Mo2HfO5 (#7)
functional: DFT (r2SCAN)
formation enthalpy: -2.5 eV atom⁻¹

InMoO (P-3m1)
functional: DFT (r2SCAN)
theoretical density: 7.80 g cm⁻³
ΔE vs. competing phases: 207 meV atom⁻¹
atomisation energy per atom: 4.50 eV atom⁻¹
total density of states (TDOS) at E_F: 0.30 per eV per atom

GaMn3Zr2 (#166)
functional: DFT (r2SCAN)
volume per atom: 17 A^3/atom

ordered Ge0.75Si0.25 (#51)
functional: DFT (r2SCAN)
net magnetization: 0.0 Bohr magnetons per atom